First-principles data

formula, symmetry, system, method, work function [eV]
Pt3AgSn4, P-3m1, (10-10)-oriented surface, r2SCAN, 4.42
Ti2Mo2Ru, I4/mmm, (112)-oriented surface, r2SCAN, 4.11
YZr2TaSnC3, P6_3mc, (10-10)-oriented surface, r2SCAN, 3.29
Ta2NbHg, P4/nmm, (001)-oriented surface, r2SCAN, 4.44
LaB2C, R-3m, (0001)-oriented surface, PBEsol, 2.19
Zr2TlB3, P-6m2, (0001) surface, r2SCAN, 4.26
Nb4FeOs3Sb4, P-43m, "(110)-oriented surface, spin-paired calculation", r2SCAN, 4.08
LiSm4Ni, F-43m, "(110)-oriented surface, spin-paired calculation", r2SCAN, 2.90
D022 TaPd3, I4/mmm, (001) surface, r2SCAN, 4.25
MnGe, P63/mmc, (11-23) surface, r2SCAN, 4.27
HfReN3, Cmcm, (132)-oriented surface, r2SCAN, 4.16
LiNiSn, P2_1/m, "(31-3)-oriented surface, spin-paired calculation", r2SCAN, 4.00
Mg3In4, R-3, (3-1-21)-oriented surface, r2SCAN+rVV10, 3.94
Zr4N5, R-3m, (0001)-oriented surface, r2SCAN, 5.26
Hf5Sb4, P63/mcm, (11-22) surface, r2SCAN, 3.90
CsCl-type IrGa, Pm-3m, (110)-oriented surface, r2SCAN, 5.05